Compound  Symmetry  Case  Theory  Remark  Result
BiAs3Se6  P21/m  +1.5% equibiaxial strain in (001)  HSE06  doubtful: two programs disagree under PBEsol  maximum first-shell bond length around bismuth 3.850 Å
WSn4Se10  R3m  -  r2SCAN+rVV10  -  ΔE_f -0.19 eV per atom
Zn2Co2La3  C2/m  -  PBEsol  -  density of states N(E) averaged over approximately E_F ± 0.2 eV 0.814 states/eV per atom
Ta2Y3N5O2  I4/mmm  5 GPa  HSE06  -  atomic volume 12.9 Å³ per atom
ZnPd2Mg  Fm-3m  -  optB88-vdW  -  atomic volume 15.1 Å³ per atom
Zr4PSe5  C2/m  -  PET-OMat-S (machine-learned potential)  without LO-TO splitting  highest phonon wavenumber at q = 0 (without LO–TO splitting) 385 cm⁻¹
SnCdSeTe  -  two-dimensional crystal, biaxially strained in plane by +1%  r²SCAN  doubtful  electron affinity 4.55 eV
InPt2Lu2  P4/mbm  -  SevenNet-0 (machine-learned potential)  without LO-TO splitting  highest phonon wavenumber at q = 0 (without LO–TO splitting) 125 cm⁻¹